Simulation summary

Within DFT-r2SCAN, Mn6NiBi2 (P-62m) (-3% biaxial strain in the (10-10) plane) (remark: doubtful) is found to have a spin polarization around the Fermi energy of 15.68 %.
Li2 Re1 Se3 (R-3c, #167) was studied in MACE-MPA-0 (machine-learned potential), where its cell volume per atom equals 17.6 Å^3/atom.
Ge2 Ni4 Si2 Zr3 (Immm, #71) (+1% equibiaxial strain in (010)) was studied in DFT-r2SCAN, where its longest Si bond length in the first coordination shell equals 2.368 Å and its perpendicular strain ε_⊥ along the (010) normal equals -0.701 %.
Within SevenNet-l3i5 (machine-learned potential), ordered Mg0.2Cd0.8S0.2Te0.8 (I-4m2, #119) (with the lattice vectors of MgHg4STe4) is found to have an arithmetic mean of the Voigt and Reuss shear moduli of 12.52 GPa, a Young's modulus (Voigt–Reuss–Hill average) of 33.42 GPa, a single-crystal elastic constant C11 of 55.01 GPa, a single-crystal elastic constant C12 of 19.05 GPa, a single-crystal elastic constant C13 of 28.52 GPa and a single-crystal elastic constant C33 of 41.60 GPa.